Calculated properties

crystal; symmetry; system; functional; remark; ⁹¹Zr isotropic hyperfine coupling constant [MHz]
monoclinic ZrO2; P21/c; Ir on Zr's site, charge 0, spin 1/2, about C1 symmetry, nucleus: Zr with 7 O at 2.05 to 2.26 Å, 3.2 Å from the atom with the most spin; DFT-HSE06; "hardly checked against measurements for such a metal; the isotropic part is numerically unsure by about 3 MHz; the isotropic part lacks core polarization"; -16.0